DFT results

TaSi (P63/mmc), at 4.5 GPa by MACE-MPA-0 (machine-learned potential) (remark: without LO-TO splitting) => ω<sub>max</sub>(Γ) 457 cm-1
InP<sub>2</sub>N<sub>3</sub> (Cm, #8) by DFT-PBE (remark: without LO-TO splitting) => ω<sub>max</sub>(Γ) 955 cm-1
Fe3MnNi2B6 (Amm2) by MACE-MPA-0 (machine-learned potential) (remark: without LO-TO splitting) => ω<sub>max</sub>(Γ) 715 cm-1
GaAlSeS (P3m1, #156), under biaxial strain of +2.4% in the (0001) plane, other dimensions fixed by PBE+D3(BJ) (remark: without LO-TO splitting) => ω<sub>max</sub>(Γ) 460 cm-1